crystal & theory & calculated E_gap [eV] \\
\hline
half-Heusler IrHfSb & r²SCAN & 1.4 \\